| crystal | space group | method | G_VRH [GPa] | VRH Young's modulus [GPa] | C11 [GPa] | C12 [GPa] | C13 [GPa] | C33 [GPa] |
|---|---|---|---|---|---|---|---|---|
| B2NP | P-4m2 | PET-OMAD-S (machine-learned potential) | 188.5 | 441.8 | 445.8 | 58.30 | 133.7 | 491.8 |